At the PBEsol level, Ge3 N8 Si3 [R3, no. 146] shows a G_VRH of 121.1 GPa, a Hill-averaged Young's modulus of 308.8 GPa, a single-crystal elastic constant C11 of 423.5 GPa, a single-crystal elastic constant C12 of 144.8 GPa and a single-crystal elastic constant C13 of 114.3 GPa.

At the PET-OMAD-S (machine-learned potential) level, C1 N1 Ti1 V1 [P4/mmm, no. 123] shows a G_VRH of 164.8 GPa, a Hill-averaged Young's modulus of 411.4 GPa, a single-crystal elastic constant C11 of 471.2 GPa, a single-crystal elastic constant C12 of 201.3 GPa, a single-crystal elastic constant C13 of 120.9 GPa and a single-crystal elastic constant C33 of 621.6 GPa.

At the PET-OMAD-S (machine-learned potential) level, As1 B1 Ga1 Sb1 [Immm, no. 71] shows a G_VRH of 25.94 GPa, a Hill-averaged Young's modulus of 70.43 GPa, a Poisson's ratio (Hill) of 0.357, a v_L (polycrystal) of 4.283 km s⁻¹, a v_t (polycrystal) of 2.017 km s⁻¹ and an elastic Debye temperature θ_D of 257.7 K.

According to PET-OMAD-S (machine-learned potential), Cd4 S2 Se1 Te1 [R3m, no. 160] has a G_VRH of 15.44 GPa, a Hill-averaged Young's modulus of 42.07 GPa, a single-crystal elastic constant C11 of 74.97 GPa, a single-crystal elastic constant C12 of 39.93 GPa, a single-crystal elastic constant C13 of 36.37 GPa and a single-crystal elastic constant C33 of 83.04 GPa.

According to PET-OMAD-S (machine-learned potential), As1 Ba4 Bi1 [Cmcm, no. 63] has a G_VRH of 13.26 GPa and a Hill-averaged Young's modulus of 33.71 GPa.

According to PBEsol, Pd1 Sn1 Th1 [F-43m, no. 216] has a G_VRH of 44.50 GPa, a Hill-averaged Young's modulus of 117.5 GPa, a single-crystal elastic constant C11 of 186.8 GPa, a single-crystal elastic constant C12 of 70.47 GPa and a single-crystal elastic constant C44 of 37.18 GPa.

According to MACE-MPA-0 (machine-learned potential), Cu4 Ga3 In1 O8 [C2/m, no. 12] has a G_VRH of 45.26 GPa, a Hill-averaged Young's modulus of 121.4 GPa, a Poisson's ratio (Hill) of 0.341, a v_L (polycrystal) of 5.596 km s⁻¹, a v_t (polycrystal) of 2.748 km s⁻¹ and an elastic Debye temperature θ_D of 398.8 K.

According to MACE-MPA-0 (machine-learned potential), cubic strontium stannate [Pm-3m, no. 221] has a G_VRH of 85.52 GPa, a Hill-averaged Young's modulus of 213.1 GPa, a single-crystal elastic constant C11 of 273.7 GPa, a single-crystal elastic constant C12 of 72.70 GPa, a single-crystal elastic constant C44 of 76.78 GPa and a Poisson's ratio (Hill) of 0.246.

At the PBE level, elpasolite Rb2KCrF6 (lattice fixed to that of Rb2AgCrF6) shows a G_VRH of 21.13 GPa, a Hill-averaged Young's modulus of 55.83 GPa, a single-crystal elastic constant C11 of 111.7 GPa, a single-crystal elastic constant C12 of 22.16 GPa, a single-crystal elastic constant C44 of 12.11 GPa and a maximum local spin moment of 2.798 μ_B.

According to PBEsol, C3 Pb1 Si2 [I-4m2, no. 119] has a G_VRH of 120.5 GPa, a Hill-averaged Young's modulus of 293.8 GPa, a single-crystal elastic constant C11 of 378.9 GPa, a single-crystal elastic constant C12 of 36.76 GPa and a single-crystal elastic constant C13 of 116.2 GPa.

According to SevenNet-l3i5 (machine-learned potential), Ba2TiTaO6 [P4/mmm] has a G_VRH of 88.54 GPa, a Hill-averaged Young's modulus of 222.6 GPa, a single-crystal elastic constant C11 of 297.7 GPa, a single-crystal elastic constant C12 of 99.74 GPa, a single-crystal elastic constant C13 of 87.93 GPa and a single-crystal elastic constant C33 of 238.6 GPa.

According to LDA, Cd2 Hg2 S3 Se1 [P3m1, no. 156] has a G_VRH of 13.56 GPa, a Hill-averaged Young's modulus of 38.10 GPa, a single-crystal elastic constant C11 of 87.04 GPa, a single-crystal elastic constant C12 of 60.91 GPa, a single-crystal elastic constant C13 of 51.71 GPa and a single-crystal elastic constant C33 of 96.09 GPa.